Calculated properties

## the aqueous reaction HF + SiF(NH2)2(NHSiH3) → SiH3(NH2) + SiF2(NH2)2, undissociated molecules at 1 mol/L in pure water, no explicit solvent
r²SCAN-D4/SMD//B3LYP-D4 results
remark: checked against only a few measurements; the continuum hydrates HF too weakly
Gibbs free energy of reaction at 25 °C: -81.5 kJ mol⁻¹